{"formula": "substitutional Cl at the O site in a-InGaZnO with In:Ga:Zn = 3:1:1", "case": "oxygen site, original nearest neighbors: Ga 1.87 Å, In 2.18 Å, In 2.25 Å, In 2.30 Å", "xc": "HISS", "remark": "a learned potential made the glass; not checked against measurements; one site in one model", "energy change on filling the oxygen vacancy from ½Cl2 (charge 0 before and +1 after, Fermi level at the conduction band edge, negative if favourable) [eV]": -0.97, "energy change on filling the oxygen vacancy from ½Cl2 (charge +2 before and +1 after, Fermi level at the conduction band edge, negative if favourable) [eV]": -2.01}
{"formula": "amorphous InGaZnO4 (quenching rate = 3 K/ps) with one O atom replaced by F", "case": "oxygen site, original nearest neighbors: Zn 1.97 Å, In 2.10 Å, In 2.27 Å, In 2.45 Å", "xc": "HSE06 (relaxed in HSE06)", "remark": "a learned potential made the glass; not checked against measurements; one site in one model", "energy change on filling the oxygen vacancy from ½F2 (charge 0 before and +1 after, Fermi level at the conduction band edge, negative if favourable) [eV]": -4.60, "energy change on filling the oxygen vacancy from ½F2 (charge +2 before and +1 after, Fermi level at the conduction band edge, negative if favourable) [eV]": -4.62}
{"formula": "fluorine substituting for oxygen in amorphous indium gallium oxide with In:Ga = 2:1", "case": "where the removed O had bonds to Ga (1.85 and 2.23 Å) and In (2.17 and 2.18 Å)", "xc": "DD-PBE0", "remark": "a learned potential made the glass; not checked against measurements; one site in one model", "energy change on filling the oxygen vacancy from ½F2 (charge 0 before and +1 after, Fermi level at the conduction band edge, negative if favourable) [eV]": -4.16, "energy change on filling the oxygen vacancy from ½F2 (charge +2 before and +1 after, Fermi level at the conduction band edge, negative if favourable) [eV]": -4.16}
{"formula": "substitutional Cl at the O site in a-InGaZnO with In:Ga:Zn = 1:2:1", "case": "on a host O site, original nearest neighbours Ga (1.84 Å), Ga (1.87 Å) and Zn (2.33 Å)", "xc": "r2SCAN meta-GGA", "remark": "a learned potential made the glass; not checked against measurements; one site in one model", "energy change on filling the oxygen vacancy from ½Cl2 (charge 0 before and +1 after, Fermi level at the conduction band edge, negative if favourable) [eV]": -2.72, "energy change on filling the oxygen vacancy from ½Cl2 (charge +2 before and +1 after, Fermi level at the conduction band edge, negative if favourable) [eV]": -2.45}